DFT results

## reaction Mo((CH3)3CN)2(N(CH3)2)2* → Mo(CH3C(CH2)(CH3)N)((CH3)3CN)(N(CH3)2)2* + H* on Si-terminated tetragonal MoSi2(112) precovered with 4.8 Cl per nm², in-plane cell area 1.65 nm²
harmonic transition-state theory on RPBE//rev-vdW-DF2 results
remark: the surface itself rearranges; the layer rearranges into a higher form than its reference, and a lower one may exist; may be too fast, as any rise to the separated fragments isn't counted; the reactant is unbound in this method, so this means little
log10 of the rate constant of the forward reaction in s⁻¹ at 200 °C: -11.8
log10 of the rate constant of the forward reaction in s⁻¹ at 300 °C: -7.4
log10 of the rate constant of the forward reaction in s⁻¹ at 400 °C: -4.4

## CH3CH2I(a) → CH2CH2I(a) + H(a) on Ru(0001) precovered with 1.3 hexafluoroacetylacetonato ligands/nm², 1.59 nm² cell, hfac: hexafluoroacetylacetonate
harmonic transition-state theory on rev-vdW-DF2 results
remark: this method missed its lab check on clean surfaces' barriers; may be too fast, as any rise to the separated fragments isn't counted; a reactant or product has no intact minimum; further bonds break past the saddle
log10 of the rate constant of the forward reaction in s⁻¹ at 200 °C: 11.7
log10 of the rate constant of the forward reaction in s⁻¹ at 300 °C: 11.9
log10 of the rate constant of the forward reaction in s⁻¹ at 400 °C: 12.1

## CHC(CF3)O + O → CC(CF3)O + OH reaction with all species adsorbed on Rh(100)
harmonic transition-state theory on rev-vdW-DF2 results
remark: this method missed its lab check on barriers
log10 of the site-normalized forward rate constant in s⁻¹ at unit coverages, 200 °C: 4.5
log10 of the site-normalized forward rate constant in s⁻¹ at unit coverages, 300 °C: 5.9
log10 of the site-normalized forward rate constant in s⁻¹ at unit coverages, 400 °C: 6.9
log10(k_rev/s⁻¹) at 300 °C, per site at unit coverages: 7.3

## the reaction N2H4* → 2 NH2* on Ir(111) precovered with 3.1 acac per nm², 1.61 nm² cell, acac: acetylacetonate
harmonic transition-state theory on optB88-vdW//rev-vdW-DF2 results
remark: the same calculation in rev-vdW-DF2 missed its lab check on clean surfaces' barriers; the layer rearranges into a higher form than its reference, and a lower one may exist; the layer has a lower arrangement that the search missed; the search may have missed a lower arrangement of the layer
log10 of the rate constant of the forward reaction in s⁻¹ at 200 °C: 8.0
log10 of the rate constant of the forward reaction in s⁻¹ at 300 °C: 8.9
log10 of the rate constant of the forward reaction in s⁻¹ at 400 °C: 9.7

## reaction Mo(acac)3* + O* → Mo(CH3C(O)CC(CH3)O)(acac)2* + OH* on Mo(110) precovered with 6.8 O per nm², 1.75 nm² cell, acac: acetylacetonate
harmonic transition-state theory on r²SCAN+rVV10//rev-vdW-DF2 results
remark: the same calculation in rev-vdW-DF2 missed its lab check on clean surfaces' barriers; close to its periodic image, so may depend on the cell's size; may be too fast, as any rise to the separated fragments isn't counted
log10 of the site-normalized forward rate constant in s⁻¹ at unit coverages, 200 °C: -8.7
log10 of the site-normalized forward rate constant in s⁻¹ at unit coverages, 300 °C: -4.7
log10 of the site-normalized forward rate constant in s⁻¹ at unit coverages, 400 °C: -1.8

## reaction Zr(CH3C(CH2)CH3)Cl3* → ZrCl3* + CH3C(CH2)CH3* on Al-terminated D023-ZrAl3(110)
harmonic transition-state theory on optB88-vdW//rev-vdW-DF2 results
remark: the same calculation in rev-vdW-DF2 missed its lab check on barriers
log10 of the rate constant of the forward reaction in s⁻¹ at 200 °C: 1.1
log10 of the rate constant of the forward reaction in s⁻¹ at 300 °C: 3.3
log10 of the rate constant of the forward reaction in s⁻¹ at 400 °C: 4.9
log10(k_rev/s⁻¹) at 300 °C, per site at unit coverages: 6.4

## the reaction H2O* + F* → HF* + OH* on Al/Cu-terminated θ-CuAl2(101)
harmonic transition-state theory on optB88-vdW//rev-vdW-DF2 results
remark: the same calculation in rev-vdW-DF2 missed its lab check on barriers; a lower minimum lies just before the saddle
log10 of the site-normalized forward rate constant in s⁻¹ at unit coverages, 200 °C: 6.5
log10 of the site-normalized forward rate constant in s⁻¹ at unit coverages, 300 °C: 7.8
log10 of the site-normalized forward rate constant in s⁻¹ at unit coverages, 400 °C: 8.7

## reaction AlH(N(CH3)2)* → AlH* + N(CH3)2* on Al/Cu-terminated η2-CuAl(001) (axes b < c < a)
harmonic transition-state theory on RPBE//rev-vdW-DF2 results
log10 of the rate constant of the forward reaction in s⁻¹ at 200 °C: 3.2
log10 of the rate constant of the forward reaction in s⁻¹ at 300 °C: 4.9
log10 of the rate constant of the forward reaction in s⁻¹ at 400 °C: 6.0
log10(k_rev/s⁻¹) at 300 °C, per site at unit coverages: 7.3

## reaction Ni(acac)2* → Ni(CH3C(O)CHC(CH2)O)(acac)* + H* on Ni/Si-terminated NiSi(111) precovered with 3.9 I per nm², 1.54 nm² cell, acac: acetylacetonate
harmonic transition-state theory on rev-vdW-DF2 results
remark: this method missed its lab check on clean surfaces' barriers; may be too fast, as any rise to the separated fragments isn't counted
log10 of the rate constant of the forward reaction in s⁻¹ at 200 °C: -1.4
log10 of the rate constant of the forward reaction in s⁻¹ at 300 °C: 1.2
log10 of the rate constant of the forward reaction in s⁻¹ at 400 °C: 3.1
log10(sr) at 300 °C, with sr the reactive sticking coefficient without blocking by the layer: -2.3

## surface reaction CCCC_ads → CCC_ads + C_ads at the Al/Ru-terminated (110) surface of RuAl
harmonic transition-state theory on optB88-vdW//rev-vdW-DF2 results
remark: the same calculation in rev-vdW-DF2 missed its lab check on barriers
log10 of the rate constant of the forward reaction in s⁻¹ at 200 °C: -0.1
log10 of the rate constant of the forward reaction in s⁻¹ at 300 °C: 2.2
log10 of the rate constant of the forward reaction in s⁻¹ at 400 °C: 3.9
log10(k_rev/s⁻¹) at 300 °C, per site at unit coverages: 0.9

## SiH3Cl* → SiH2Cl* + H* on Cl-precovered Co/Si-terminated CoSi(100) (8.5 Cl/nm²), in-plane cell area 1.17 nm²
harmonic transition-state theory on RPBE//rev-vdW-DF2 results
remark: the surface itself rearranges; an adsorbed state may be short-lived; the reactant is unbound in this method, so this means little
log10 of the rate constant of the forward reaction in s⁻¹ at 200 °C: -9.2
log10 of the rate constant of the forward reaction in s⁻¹ at 300 °C: -5.7
log10 of the rate constant of the forward reaction in s⁻¹ at 400 °C: -3.3

## the reaction Al(N(CH3)2)3* → Al(N(CH3)2)2* + N(CH3)2* on Al-terminated NiAl(100)
harmonic transition-state theory on optB88-vdW//rev-vdW-DF2 results
remark: the same calculation in rev-vdW-DF2 missed its lab check on barriers
log10 of the rate constant of the forward reaction in s⁻¹ at 200 °C: 6.6
log10 of the rate constant of the forward reaction in s⁻¹ at 300 °C: 7.8
log10 of the rate constant of the forward reaction in s⁻¹ at 400 °C: 8.7
log10(k_rev/s⁻¹) at 300 °C, per site at unit coverages: 6.5
log10 of the reaction probability per gas-surface collision at 300 °C: 0.0

## surface decomposition of Al(C2H5)Cl* to Al(C2H5)* + Cl* on the Al termination of Ni2Al3(10-11)
harmonic transition-state theory on RPBE//rev-vdW-DF2 results
log10 of the rate constant of the forward reaction in s⁻¹ at 200 °C: 12.2
log10 of the rate constant of the forward reaction in s⁻¹ at 300 °C: 12.2
log10 of the rate constant of the forward reaction in s⁻¹ at 400 °C: 12.2
log10(k_rev/s⁻¹) at 300 °C, per site at unit coverages: 7.4

## reaction Si2H6* → 2 SiH3* on Ru/Si-terminated CsCl-type RuSi(110) precovered with 3.1 PF3 per nm², in-plane cell area 0.97 nm²
harmonic transition-state theory on rev-vdW-DF2 results
remark: this method missed its lab check on clean surfaces' barriers; an adsorbate has partly split; it may split as it lands; the barrier may be too low, as DFT didn't follow the whole path
log10 of the rate constant of the forward reaction in s⁻¹ at 200 °C: 2.5
log10 of the rate constant of the forward reaction in s⁻¹ at 300 °C: 4.2
log10 of the rate constant of the forward reaction in s⁻¹ at 400 °C: 5.5